Within vdW-DF-cx, monoclinic Pt2Ni3 [C2/m] is found to have a magnetic moment of 0.56 μB/atom.